First-principles data

tetragonal tantalum arsenide (TaAs) in I4_1md, #109, freestanding (001) thin film (t = 1.17 nm), 8 atomic planes, different top and bottom terminations (top: Ta), ordered array of 8.4 H adatoms per nm² on the upper surface by r²SCAN → height of H above the film's highest atom 1.15 Å, shortest distance from adsorbed H to Ta 2.07 Å